We ran DFT (r2SCAN) on an O atom (bonded to 4 In; to 3 In without the defect; 3.73 Å from the defect) at two interstitial H from a split H2 (charge 0; as one H on metal and a hydroxyl; the metals nearest to either H are In at 1.9 Å, In at 2.0 Å, In at 2.5 Å, In at 2.6 Å and In at 2.7 Å) in a-In–Ga–Zn–O with cation ratio In:Ga:Zn = 10:1:1 (remark: such values missed their lab check; a learned potential made the glass) and found that its C_Q(¹⁷O) is 3.37 MHz and its asymmetry parameter η of the electric field gradient tensor is 0.69.
When an O atom (bonded to 2 In and 1 Ga; to 3 In and 1 Ga without the defect; 2.63 Å from the defect) at an O vacancy (charge +2; the missing O was bonded to 2 In, 1 Ga and 1 Zn; nearest metals Zn at 2.3 Å, Ga at 2.3 Å, In at 2.4 Å, In at 2.4 Å and Zn at 3.7 Å) in amorphous InGaZnO4 (cooled at 3 K/ps) is calculated with DFT (r2SCAN) (remark: such values missed their lab check; a learned potential made the glass), the C_Q(¹⁷O) is 3.50 MHz and the asymmetry parameter η of the electric field gradient tensor is 0.07.
We ran DFT (r2SCAN) on an O atom (bonded to 3 Ga; 2.76 Å from the defect) at an O vacancy holding one H (charge +1; as H on metal; the missing O was bonded to 3 Ga; nearest metals Ga at 1.7 Å, Ga at 2.1 Å, Ga at 2.3 Å, Ga at 3.3 Å and Ga at 3.3 Å) in amorphous Ga2O3 (remark: such values missed their lab check; a learned potential made the glass) and found that its C_Q(¹⁷O) is 5.44 MHz and its asymmetry parameter η of the electric field gradient tensor is 0.27.
We ran DFT (r2SCAN) on an O atom (bonded to 2 In and 1 Ga at 1.85 to 2.08 Å) in amorphous In-Ga-O with In:Ga = 2:1 (pristine, quenched model 3) (remark: such values missed their lab check; a learned potential made the glass) and found that its C_Q(¹⁷O) is 5.30 MHz and its asymmetry parameter η of the electric field gradient tensor is 0.26.
We ran HSE06 on r²SCAN geometries on an O atom (bonded to 2 In and 2 Zn; 3.62 Å from the defect) at an O vacancy (charge +2; the missing O was bonded to 2 In and 2 Zn; nearest metals Zn at 2.1 Å, In at 2.2 Å, In at 2.6 Å, Zn at 2.8 Å and Zn at 3.1 Å) in amorphous In-Ga-Zn oxide (In:Ga:Zn = 5:1:6) (remark: such values missed their lab check; a learned potential made the glass) and found that its C_Q(¹⁷O) is 2.11 MHz.
When an O atom (bonded to 1 In, 1 Ga and 1 Zn; 2.86 Å from the defect) at interstitial H (charge -1; as a hydroxyl; nearest metals Zn at 2.4 Å, In at 2.6 Å, Ga at 2.6 Å, Ga at 2.6 Å and Zn at 2.7 Å) in amorphous In-Ga-Zn oxide (In:Ga:Zn = 1:3:6) is calculated with LAK on r²SCAN geometries (remark: such values missed their lab check; a learned potential made the glass; metals trap two of the electrons, and in HSE06 such forms are almost never as stable as charge +1), the C_Q(¹⁷O) is 3.48 MHz.
When an O atom (bonded to 1 Ga and 3 Zn; 3.49 Å from the defect) at an O vacancy holding one H (charge -1; as H on metal; the missing O was bonded to 4 Zn; nearest metals Zn at 1.6 Å, Zn at 1.7 Å, Zn at 1.7 Å, Zn at 2.2 Å and Zn at 3.5 Å) in amorphous Ga-Zn-O with Ga:Zn = 1:5 is calculated with LAK on r²SCAN geometries (remark: such values missed their lab check; a learned potential made the glass; metals trap two of the electrons, and in HSE06 such forms are almost never as stable as charge +1), the C_Q(¹⁷O) is -2.73 MHz.
We ran LAK on r²SCAN geometries on an O atom (bonded to 1 In and 2 Ga; 3.04 Å from the defect) at an O vacancy (charge +2; the missing O was bonded to 3 Ga; nearest metals Ga at 1.8 Å, Ga at 2.0 Å, Ga at 2.3 Å, Ga at 2.5 Å and Ga at 3.2 Å) in amorphous In-Ga-O with In:Ga = 1:5 (remark: such values missed their lab check; a learned potential made the glass; includes a lasting rearrangement of the glass) and found that its C_Q(¹⁷O) is 3.34 MHz.
When an O atom (bonded to 2 In, 1 Ga and 1 Zn; 3.87 Å from the defect) at interstitial H (charge -1; as H on metal; nearest metals In at 1.9 Å, In at 2.5 Å, In at 2.5 Å, Zn at 2.5 Å and Ga at 2.7 Å) in a-In–Ga–Zn–O with cation ratio In:Ga:Zn = 2:1:3 is calculated with HSE06 on r²SCAN geometries (remark: such values missed their lab check; a learned potential made the glass; usually not the lowest form at this charge), the C_Q(¹⁷O) is 3.52 MHz.
When an O atom (bonded to 2 In and 1 Ga; 2.60 Å from the defect) at an O vacancy (charge 0; the missing O was bonded to 3 Ga; nearest metals Ga at 1.4 Å, Ga at 1.9 Å, Ga at 2.3 Å, In at 3.4 Å and Ga at 3.7 Å) in amorphous In-Ga-O with In:Ga = 1:1 is calculated with LAK on r²SCAN geometries (remark: such values missed their lab check; a learned potential made the glass; the sign means little, as η is near 1), the C_Q(¹⁷O) is 4.41 MHz.
When an O atom (bonded to 2 In and 2 Ga; 3.72 Å from the defect) at an O vacancy with two H 2.1 and 4.1 Å away (charge +2; as one H on metal and a hydroxyl; the missing O was bonded to 1 In and 2 Ga; the metals nearest to the vacant site are Ga at 2.4 Å, In at 2.5 Å, Ga at 2.6 Å, In at 3.2 Å and In at 3.3 Å) in a-In–Ga–Zn–O with cation ratio In:Ga:Zn = 3:2:1 is calculated with DFT (r2SCAN) (remark: such values missed their lab check; a learned potential made the glass), the C_Q(¹⁷O) is 2.64 MHz and the asymmetry parameter η of the electric field gradient tensor is 0.65.
When an O atom (of a hydroxyl; neighbours Ga at 1.92 Å (which has 4 O), Ga at 2.13 Å (5 O), In at 2.42 Å (6 O); H at 0.991 Å; 0.99 Å from the defect) at interstitial H (charge -1; as a hydroxyl; nearest metals Ga at 2.4 Å, Ga at 2.5 Å, Ga at 2.6 Å, Ga at 2.6 Å and In at 2.8 Å) in amorphous In-Ga-O with In:Ga = 1:2 is calculated with HSE06 on r²SCAN geometries (remark: such values missed their lab check; a learned potential made the glass; metals trap two of the electrons, and in HSE06 such forms are almost never as stable as charge +1; includes a lasting rearrangement of the glass), the C_Q(¹⁷O) is 4.58 MHz and the asymmetry parameter η of the electric field gradient tensor is 0.73.
When an O atom (bonded to 1 Ga and 3 Zn; 3.03 Å from the defect) at an O vacancy (charge 0; the missing O was bonded to 2 Ga and 2 Zn; nearest metals Zn at 1.6 Å, Zn at 1.6 Å, Ga at 1.9 Å, Ga at 2.5 Å and Ga at 3.5 Å) in amorphous Ga-Zn-O with Ga:Zn = 2:1 is calculated with HSE06 on r²SCAN geometries (remark: such values missed their lab check; a learned potential made the glass), the C_Q(¹⁷O) is -1.57 MHz.
We ran DFT (r2SCAN) on an O atom (neighbours Zn at 1.93 Å (which has 4 O), Zn at 1.94 Å (3 O), Zn at 2.15 Å (4 O), In at 2.22 Å (5 O); 2.66 Å from the defect) at an O vacancy holding one H (charge +1; as H on metal; the missing O was bonded to 1 In and 3 Zn; nearest metals In at 1.8 Å, Zn at 2.1 Å, Zn at 2.3 Å, Zn at 3.1 Å and Zn at 3.3 Å) in amorphous In-Zn oxide (In:Zn = 1:1) (remark: such values missed their lab check; a learned potential made the glass; includes a lasting rearrangement of the glass) and found that its C_Q(¹⁷O) is -3.44 MHz and its asymmetry parameter η of the electric field gradient tensor is 0.58.
We ran DFT (r2SCAN) on an O atom (neighbours Ga at 1.87 Å (which has 4 O), Ga at 1.88 Å (4 O), Ga at 1.92 Å (4 O); 2.9 Å from the defect) at an O vacancy (charge 0; the missing O was bonded to 1 In and 2 Ga; nearest metals Ga at 1.6 Å, In at 1.7 Å, Ga at 2.8 Å, Ga at 3.2 Å and Ga at 3.6 Å) in a-In–Ga–Zn–O with cation ratio In:Ga:Zn = 2:3:1 (remark: such values missed their lab check; a learned potential made the glass; includes a lasting rearrangement of the glass) and found that its C_Q(¹⁷O) is 3.97 MHz and its asymmetry parameter η of the electric field gradient tensor is 0.05.
When an O atom (bonded to 2 In and 1 Zn; 3.06 Å from the defect) at an O vacancy (charge +2; the missing O was bonded to 2 In and 1 Zn; nearest metals Zn at 2.2 Å, In at 2.6 Å, In at 2.6 Å, Zn at 2.9 Å and In at 3.1 Å) in a-In–Ga–Zn–O with cation ratio In:Ga:Zn = 3:1:2 is calculated with HSE06 on r²SCAN geometries (remark: such values missed their lab check; a learned potential made the glass), the C_Q(¹⁷O) is 5.71 MHz.
We ran HSE06 on r²SCAN geometries on an O atom (bonded to 2 Ga and 2 Zn; 2.92 Å from the defect) at interstitial H (charge +1; as a hydroxyl; nearest metals Ga at 2.4 Å, Zn at 2.6 Å, Ga at 2.6 Å, Zn at 3.1 Å and Ga at 3.1 Å) in amorphous Ga-Zn oxide (Ga:Zn = 5:1) (remark: such values missed their lab check; a learned potential made the glass; includes a lasting rearrangement of the glass) and found that its C_Q(¹⁷O) is 3.37 MHz.
We ran DFT (r2SCAN) on an O atom (bonded to 2 In and 2 Zn; 3.08 Å from the defect) at an O vacancy holding one H (charge -1; as H on metal; the missing O was bonded to 2 In, 1 Ga and 1 Zn; nearest metals Ga at 1.8 Å, In at 2.1 Å, In at 2.2 Å, Zn at 2.2 Å and In at 3.5 Å) in a-In–Ga–Zn–O with cation ratio In:Ga:Zn = 5:1:3 (remark: such values missed their lab check; a learned potential made the glass; it may ionize in a larger cell; metals trap two of the electrons, and in HSE06 such forms are almost never as stable as charge +1) and found that its C_Q(¹⁷O) is 0.87 MHz and its asymmetry parameter η of the electric field gradient tensor is 0.79.
We ran DFT (r2SCAN) on an O atom (neighbours Zn at 1.96 Å (which has 4 O), In at 2.18 Å (5 O), In at 2.19 Å (6 O), In at 2.20 Å (5 O); 2.42 Å from the defect) at an O vacancy (charge +2; the missing O was bonded to 2 In and 2 Zn; nearest metals Zn at 2.1 Å, In at 2.4 Å, Zn at 2.5 Å, In at 2.7 Å and In at 3.2 Å) in amorphous In-Zn-O with In:Zn = 2:1 (remark: such values missed their lab check; a learned potential made the glass) and found that its C_Q(¹⁷O) is 1.97 MHz and its asymmetry parameter η of the electric field gradient tensor is 0.82.
When an O atom (bonded to 2 In and 1 Ga; 3.95 Å from the defect) at an O vacancy with one H 2.5 Å away (charge +1; as H on metal; the missing O was bonded to 3 Ga; the metals nearest to the vacant site are Ga at 1.8 Å, Ga at 2.2 Å, Ga at 2.3 Å, Zn at 2.8 Å and Ga at 3.1 Å) in amorphous In-Ga-Zn oxide (In:Ga:Zn = 1:4:1) is calculated with LAK on r²SCAN geometries (remark: such values missed their lab check; a learned potential made the glass), the C_Q(¹⁷O) is 4.98 MHz.
When an O atom (bonded to 4 Zn; 2.61 Å from the defect) at an O vacancy with one H 2.4 Å away (charge -1; as H on metal; the missing O was bonded to 1 In and 3 Zn; the metals nearest to the vacant site are In at 1.7 Å, Zn at 1.8 Å, Zn at 2.0 Å, Zn at 2.3 Å and In at 3.3 Å) in amorphous In-Zn-O with In:Zn = 1:3 is calculated with DFT (r2SCAN) (remark: such values missed their lab check; a learned potential made the glass; it may ionize in a larger cell; metals trap two of the electrons, and in HSE06 such forms are almost never as stable as charge +1), the C_Q(¹⁷O) is -1.94 MHz and the asymmetry parameter η of the electric field gradient tensor is 0.83.
We ran DFT (r2SCAN) on an O atom (bonded to 4 Zn at 1.95 to 2.04 Å) in amorphous Ga-Zn-O with Ga:Zn = 1:1 (pristine, quenched model 7) (remark: such values missed their lab check; a learned potential made the glass) and found that its C_Q(¹⁷O) is -2.91 MHz and its asymmetry parameter η of the electric field gradient tensor is 0.47.
When an O atom (bonded to 3 In and 1 Ga; to 2 In and 1 Ga without the defect; 2.64 Å from the defect) at interstitial H (charge -1; as H on metal; nearest metals In at 1.9 Å, In at 2.0 Å, Zn at 2.7 Å, Ga at 2.9 Å and In at 3.4 Å) in a-In–Ga–Zn–O with cation ratio In:Ga:Zn = 3:1:1 is calculated with LAK on r²SCAN geometries (remark: such values missed their lab check; a learned potential made the glass; usually not the lowest form at this charge), the C_Q(¹⁷O) is -3.17 MHz.
When an O atom (bonded to 2 In and 1 Ga; 2.76 Å from the defect) at an O vacancy holding two H (charge +2; as one H on metal and a hydroxyl; the missing O was bonded to 4 In; nearest metals In at 2.1 Å, In at 2.3 Å, In at 2.5 Å, In at 2.6 Å and Ga at 3.3 Å) in a-In–Ga–Zn–O with cation ratio In:Ga:Zn = 4:1:1 is calculated with DFT (r2SCAN) (remark: such values missed their lab check; a learned potential made the glass), the C_Q(¹⁷O) is 5.64 MHz and the asymmetry parameter η of the electric field gradient tensor is 0.20.